Computed values

the gas-phase dissociative ionization e⁻ + ZrMeF → ZrF + CH3⁺ + 2 e⁻; r2SCAN-D4//ωB97X-D3(BJ) (remark: not checked against measurements; a ground state's spin is unsure); 0 K thermochemical threshold energy 13.12 eV
gas-phase dissociative ionization e⁻ + Sn(dmamp)2 → Sn(dmamp)⁺ + dmamp + 2 e⁻, dmamp: 1-dimethylamino-2-methyl-2-propoxo; ωB97M-V//ωB97X-D3(BJ) (remark: not checked against measurements); 0 K thermochemical threshold energy 9.41 eV